Calculated properties

monoclinic HfO2 (No. 14), Ir_i center, total magnetic moment 0 μB for q = +3 and 1 μB for q = +2 by HISS (remark: a lower electronic state was found; an unsure charge correction; the host also self-traps holes; such values missed their lab check) -> vertical emission energy if radiative (hole capture at charge +2) 0.36 eV, vertical photoionization energy (hole release from charge +3) 5.23 eV